Calculations on As1 Li1 Sn1 (R3m) with r2SCAN meta-GGA yield a computed band gap of 0.27 eV.